Compound; System; Method; Remark; Total magnetic moment in charge state 0 [μ_B]
monoclinic ZrO2; Y-Ga pair (Y(Zr)–Ga(Zr)); hybrid DFT (HSE06); the host may rearrange around Ga_Zr–Y_Zr(0); 0